Computed values

Compound  Case  Method  Remark  Barrier to permeation (highest point of the easiest path through the glass, relative to the free gas) [eV]  Barrier to diffusion (highest point of the easiest path through the glass, relative to the lowest site) [eV]  Zero-point correction to the barrier to permeation [eV]
a-As2Se3  one triplet O2 molecule, bottleneck geometry for a single cell: centre to nearest atom of the empty glass 1.95 Å, shortest guest–glass separation O···As 2.74 Å  r2SCAN+rVV10  not checked against measurements; a learned potential made the glass; the search can miss sites where the gas takes an electron or reacts; the top is approximate, as no saddle converged  0.67  0.85  0.02
a-TiSi2O6  one N2 molecule, at one cell's bottleneck, in a ring of 2 Ti, 4 Si and 6 O atoms, centred 1.89 Å from the nearest atom of the undisturbed glass, closest contact N to O 2.52 Å  r2SCAN+rVV10  not checked against measurements; a learned potential made the glass  1.03  1.32  0.06